Simulation summary

crystal  symmetry  case  theory  remark  result
monoclinic HfO2  #14  interstitial lithium atom next to calcium at the hafnium position, charge 0, spin 1/2, about C1 symmetry, nucleus: Hf with 7 O at 2.05 to 2.24 Å, 2.12 Å from the atom with the most spin  PBEsol on HSE06 geometries  this charge is never the stable one; the isotropic part lacks core polarization  isotropic hyperfine coupling constant of ¹⁷⁷Hf -11.8 MHz; dipolar ¹⁷⁷Hf hyperfine coupling constant T (A∥ = a_iso + 2T) -0.37 MHz
reaction Sc(Me-amd)Cp2* → Sc(CH3NC(CH3)NCH2)Cp2* + H* on Al/Sc-terminated Al3Sc(111) precovered with 2.0 Me-amd per nm²  -  2.03 nm² cell, Me-amd: N,N'-dimethylacetamidinate  harmonic transition-state theory on rev-vdW-DF2  this method missed its lab check on clean surfaces' barriers; may be too fast, as any rise to the separated fragments isn't counted  base-10 logarithm of the forward reaction rate constant in s⁻¹ at 200 °C 1.2; base-10 logarithm of the forward reaction rate constant in s⁻¹ at 300 °C 3.1; base-10 logarithm of the forward reaction rate constant in s⁻¹ at 400 °C 4.4; log10 of the unblocked reaction probability per gas-surface encounter at 300 °C (no blocking by the layer) -8.7